First-principles data

Crystal	Space group	System	Functional	Remark	Result
sodium–xenon neutral-atom pair in isolation	-	lowest electronic state found, relative to the separate atoms	scalar-relativistic CCSD(T)	not checked against measurements	interaction energy (0.6 Å apart) 677.8 eV; interaction energy (0.7 Å apart) 424.6 eV; interaction energy (0.8 Å apart) 264.7 eV; interaction energy (0.9 Å apart) 166.4 eV; interaction energy (1 Å apart) 108.0 eV; interaction energy (1.1 Å apart) 72.87 eV
wurtzite GaN	P6_3mc, hexagonal	H interstitial defect adjacent to a Zn substitutional on Ga (H_i–Zn_Ga), charge 0, atom: Zn with 1 H at 1.81 Å and 3 N at 1.94 Å, part of the defect	r²SCAN ΔSCF	such values missed their lab check, which had only other elements	core-level Zn 2p binding-energy shift (relative to Zn on Ga's site at charge -1) 1.38 eV; initial-state part of the Zn 2p shift (relative to Zn on Ga's site at charge -1) 1.58 eV; final-state (screening) part of the Zn 2p shift (relative to Zn on Ga's site at charge -1) -0.20 eV
H at the Σ9 (221)[1-10] symmetric tilt grain boundary in fcc Cu	-	interstitial, 1.3 solute atoms per nm²	r2SCAN	-	shortest H-Cu distance 1.78 Å; Bader charge of the H solute -0.27 e; expansion normal to the boundary, relative to the clean one 0.01 Å
the reaction RhCp(CO)2* + O* → RhCp(CO)* + CO2* on Rh(211)	-	-	RPBE//rev-vdW-DF2	this method puts whole depositions too far uphill; a bond is so stretched that an adsorbate may be little more than its pieces	reaction energy (each species adsorbed separately) 0.66 eV
reaction H2O* + O* → 2 OH* on Ru(0001) precovered with 11.8 O per nm²	-	1.02 nm² cell	r²SCAN+rVV10//rev-vdW-DF2	the same calculation in rev-vdW-DF2 missed its lab check on clean surfaces' barriers; the layer rearranges into a higher form than its reference, and a lower one may exist	activation barrier from the separately adsorbed reactants 0.71 eV
beta-N4Si3	-	antisite Si on the N sublattice (Si_N), charge -1, on the N site with 3 Si at 1.73 to 1.74 Å, atom: Si with 3 Si at 2.12 to 2.17 Å, part of the defect	HSE06 ΔSCF on r²SCAN geometries	such values missed their lab check; the frozen core may make Si's shifts 10 to 20% too large	core-level Si 2p binding-energy shift (relative to the perfect crystal) -5.27 eV
alpha-Al2O3	R-3c	Hf on Al's site next to N on O's site, charge 0, C1 symmetry	PBEsol at r²SCAN's lattice	the structure may be metastable in r2SCAN	mean distance from N to 2 Al neighbours (for the defect's N) 1.851 Å
clean Mo(110) surface	-	surface Mo atom (bonded to 10 Mo, and to Cl of the adsorbate; level with the adsorbate-free surface's top heavy atom; one of 6 alike) beside the adsorbed product of the step MoOCl4 → MoOCl3* + Cl*, coverage 0.89 per nm²	r²SCAN+rVV10	the product may have lower forms	shortest bond length Mo-Mo 2.65 Å; longest bond length Mo-Mo 3.18 Å; bond length Mo-Cl (to the adsorbate) 2.51 Å
porous OSG low-k dielectric (SiCOH) with Si:CH3 = 3:2 (represented by Si27C18O45H54)	-	reaction Si-CH3 + H2O → Si-OH + CH4 of one molecule with one Si-CH3 bond, at one 1.84 Å bond picked for a low product, with the attacked Si bonded to 3 O and 1 C, and the leaving C to 3 H and 1 Si at angles of 110°, 111° and 111° to the bond	r²SCAN+rVV10	this method missed its lab check on reaction energies; the glass is a bond-switching model	reaction energy (from the free gas and the empty glass, with the by-product removed to the gas, negative if favourable) -1.29 eV
gas-phase reaction TiCl4 + H2O2 → Ti(OOH)Cl3 + HCl	-	-	ωB97X-D3(BJ)	-	H-Cl distance (new bond in the second product) 1.28 Å; H-Cl Mayer bond order (new bond in the second product) 0.99
adsorbed cyclo-CCH(O)CHCHCHCH on the (211) surface of iridium	-	-	rev-vdW-DF2	-	shortest bond from adsorbate O to surface Ir 1.98 Å; shortest bond from adsorbate C to surface Ir 2.06 Å; O-C bond length within the adsorbate 1.41 Å; longest C-C bond length within the adsorbate 1.56 Å
YAl3N4	Cm	C on N's site, an ordered alloy, on the 2a site with 2 Al + 2 Y neighbours at a mean 1.99 Å, in the growth that favours it most, with chemical potentials relative to the elements of 0 eV for C and -2.67 eV for N	r²SCAN with HSE06 band edges	the host itself is unstable; the chemical potentials are unsure; an unsure finite-size correction; not checked against measurements	formation energy with Fermi level at valence band top (charge +3) -2.62 eV